| Formula | Space group | Theory | Remark | Result |
|---|---|---|---|---|
| RbCeBe2Cl8 | #148 | HSE06 | - | calculated least direct gap 4.83 eV |
| ScPdIn2 | #63 | r2SCAN | - | volume 20.5 Å³/atom |
| ScFe6Ge6 | #191 | r2SCAN | - | reflectance (450 nm) 45 %; reflectance (550 nm) 52 %; reflectance (633 nm) 53 %; reflectance (650 nm) 53 % |
| TbNiAl2 | #63 | r2SCAN | 4f levels left out | calculated band gap 0.00 eV |
| Fr2AgAsS4 | #2 | r²SCAN+rVV10 | - | calculated least direct gap 1.95 eV; calculated band gap with spin-orbit coupling 1.85 eV; calculated least direct gap with spin-orbit coupling 1.95 eV |
| LaNiAl | #12 | r2SCAN | - | shear modulus 33.7 GPa; Young's modulus 86.8 GPa; Poisson ratio 0.29; density 5.95 g/cm³; hydrostatic bulk modulus 66.7 GPa; universal anisotropy index 2.9 |
| TlHgO(PO4) | C2/c | r2SCAN | - | mean Bader basin volume (Tl) 15.4 Å³; mean Bader basin volume (Hg) 19.8 Å³; mean Bader basin volume (P) 2.9 Å³; mean Bader basin volume (O) 14.5 Å³ |
| C22H28Ag2N4O10S2 | #2 | r²SCAN + spin-orbit coupling | - | valence spin splitting 0.00 meV; valence spin splitting coefficient α 0.00 eV Å; conduction spin splitting 0.00 meV; conduction spin splitting coefficient α 0.00 eV Å |
| Ti7Zn2In3 | #69 | r2SCAN | - | mean Bader charge (Ti) 0.74 e; mean Bader charge (Zn) -0.99 e; mean Bader charge (In) -1.06 e |
| NiMn(PO4)2 | #11 | r²SCAN+U | - | distance to the next valence band of its spin 0.00 eV |
| Sc3Cu4Si2 | #189 | r2SCAN | - | colour CIELAB (L*) 77; colour CIELAB (a*) 0.00; colour CIELAB (b*) 0.00; colour CIELAB (C*) 0.00 |
| C8H12I2 | C2/c | r²SCAN+rVV10 | - | energy above hull 140 meV/atom; cohesive energy 4.25 eV/atom; density 2.36 g/cm³; formation energy with spin-orbit coupling -0.034 eV/atom |
| TaNb2WTe8 | #44 | HSE06 | - | sizes of the largest moments within atomic spheres (Nb) 0.66 μB; sizes of the largest moments within atomic spheres (W) 0.32 μB; sizes of the largest moments within atomic spheres (Ta) 0.26 μB |
| C15H26O3S | #1 | r²SCAN+rVV10 | - | elastic constant (C24) 0.8 GPa; elastic constant (C25) 2.3 GPa; elastic constant (C26) -3.3 GPa; elastic constant (C34) 5.9 GPa; elastic constant (C35) -5.3 GPa; elastic constant (C36) -2.8 GPa |
| Mg12In3Bi | P4/mmm | r2SCAN | - | unscreened plasma energy of free electrons 6.63 eV; least unscreened plasma energy over polarisations 5.78 eV; lowest plasmon 11.58 eV; plasmonic quality −ε1/ε2 at 633 nm 1.2; sunlight absorbed by an opaque piece 20 %; daylight through a 10 nm film 17 % |
| Hf3NbS8 | R-3m | r²SCAN+rVV10 | - | nearest neighbours (Nb–S) 2.50 Å; nearest neighbours (Hf–S) 2.53 Å |